Calculated properties

CuGaS2 (copper gallium sulfide) [P63/mmc]
functional: PBEsol
lowest optical phonon at the zone centre (negative if imaginary): 22.37 cm⁻¹

Sr2PbTiO6 (strontium lead titanium oxide) [I4/m]
functional: MACE-MPA-0+D3(BJ) (machine-learned potential)
lowest optical phonon at the zone centre (negative if imaginary): -71.55 cm⁻¹

ScIn3N4 [Pm-3m], -4.5% biaxial strain in the (001) plane, other dimensions held
functional: PBE
lowest optical phonon at the zone centre (negative if imaginary): 101.5 cm⁻¹

ordered In0.25Al0.75Sb [Pmm2], -1.5% biaxial strain in the (100) plane
functional: PBE
lowest optical phonon at the zone centre (negative if imaginary): 44.44 cm⁻¹

InGaPSb [P2221], on the lattice of InGaAsSb
functional: MACE-MPA-0 (machine-learned potential)
lowest optical phonon at the zone centre (negative if imaginary): 55.23 cm⁻¹

In5ScN6 (indium scandium nitride) [Cm]
functional: PET-OMAD-S (machine-learned potential)
lowest optical phonon at the zone centre (negative if imaginary): 79.43 cm⁻¹

PtGe3SeSTe2 [Pm]
functional: PET-OMat-S (machine-learned potential)
lowest optical phonon at the zone centre (negative if imaginary): 16.75 cm⁻¹

ordered Cd0.8Hg0.2Se [R3m]
functional: PET-OMat-S (machine-learned potential)
lowest optical phonon at the zone centre (negative if imaginary): 20.12 cm⁻¹

ZrNbCSi [R3m]
functional: PET-OMAD-S (machine-learned potential)
lowest optical phonon at the zone centre (negative if imaginary): 151.7 cm⁻¹

ordered InP0.25As0.75 [P-43m], +0.8% uniaxial strain along [111]
functional: PET-OMAD-S (machine-learned potential)
lowest optical phonon at the zone centre (negative if imaginary): 51.94 cm⁻¹

TiW [Cmmm], -3% biaxial strain in the (001) plane
functional: PBE
lowest optical phonon at the zone centre (negative if imaginary): 146.0 cm⁻¹

PbTi2SnO6 (lead titanium tin oxide) [P4mm]
functional: MACE-MPA-0 (machine-learned potential)
remark: doubtful: it relaxed to a cell whose proportions differ from the given one's by over 8%
lowest optical phonon at the zone centre (negative if imaginary): 70.52 cm⁻¹

InBP2 [P-4m2], +3% biaxial strain in the (001) plane
functional: SevenNet-0 (machine-learned potential)
lowest optical phonon at the zone centre (negative if imaginary): 139.6 cm⁻¹

Sn2SSe [Pmn21]
functional: r2SCAN+rVV10
lowest optical phonon at the zone centre (negative if imaginary): 37.06 cm⁻¹

LaIrSi3 (lanthanum iridium silicide) [I4mm], -3% biaxial strain in the (001) plane, other dimensions held
functional: r2SCAN
lowest optical phonon at the zone centre (negative if imaginary): 125.4 cm⁻¹

HfGeO4 [I-4m2]
functional: MACE-MPA-0 (machine-learned potential)
lowest optical phonon at the zone centre (negative if imaginary): 126.7 cm⁻¹

TiSi (titanium silicide) [Cmmm]
functional: PBEsol
lowest optical phonon at the zone centre (negative if imaginary): 151.8 cm⁻¹

Sn2Si2CGe3 [R3m]
functional: PET-OMat-S (machine-learned potential)
lowest optical phonon at the zone centre (negative if imaginary): 35.40 cm⁻¹

hcp Cd, -4.5% biaxial strain in the (10-10) plane
functional: PBEsol
lowest optical phonon at the zone centre (negative if imaginary): 13.36 cm⁻¹

L12 ScAl3 [Pm-3m]
functional: LDA
lowest optical phonon at the zone centre (negative if imaginary): 246.1 cm⁻¹

KCuH3 [I4/mcm]
functional: PBE+D3(BJ)
remark: doubtful: the cell's symmetry or starting geometry may have kept it from a lower structure
lowest optical phonon at the zone centre (negative if imaginary): 99.31 cm⁻¹

ZrBeSi (zirconium beryllium silicide) [P63/mmc], +1.5% biaxial strain in the (10-10) plane, other dimensions held
functional: CHGNet 0.3.0 (machine-learned potential)
lowest optical phonon at the zone centre (negative if imaginary): 53.87 cm⁻¹

LaOBiTe2 [P4/nmm]
functional: SevenNet-l3i5+D3(BJ) (machine-learned potential)
lowest optical phonon at the zone centre (negative if imaginary): 16.97 cm⁻¹

TiAl intermetallic [P-6m2], at 4 GPa
functional: SevenNet-0 (machine-learned potential)
lowest optical phonon at the zone centre (negative if imaginary): 138.8 cm⁻¹

SnSi2Ge3 [P3m1]
functional: r2SCAN
lowest optical phonon at the zone centre (negative if imaginary): 53.63 cm⁻¹

hcp Ru [P63/mmc], +2% biaxial strain in the (0001) plane, other dimensions held
functional: CHGNet 0.3.0 (machine-learned potential)
lowest optical phonon at the zone centre (negative if imaginary): 105.5 cm⁻¹

Li3SbTe4 [Pm-3m]
functional: PBEsol
lowest optical phonon at the zone centre (negative if imaginary): -28.67 cm⁻¹

NaMgSb [P4/nmm], -3.6% biaxial strain in the (001) plane
functional: PBE
lowest optical phonon at the zone centre (negative if imaginary): 75.32 cm⁻¹

CsCu3O2 (cesium copper oxide) [P-3m1]
functional: PBEsol+U
lowest optical phonon at the zone centre (negative if imaginary): 42.92 cm⁻¹

BeZnS2 (beryllium zinc sulfide) [P3m1]
functional: r2SCAN+D3(BJ)
lowest optical phonon at the zone centre (negative if imaginary): 113.9 cm⁻¹

RuCo2PdSi8 (ruthenium cobalt palladium silicide) [P4/mmm]
functional: MACE-MPA-0 (machine-learned potential)
lowest optical phonon at the zone centre (negative if imaginary): 82.74 cm⁻¹

Bi2Te2Se, sheet, -1% biaxial strain in its plane
functional: PBEsol
lowest optical phonon at the zone centre (negative if imaginary): 39.88 cm⁻¹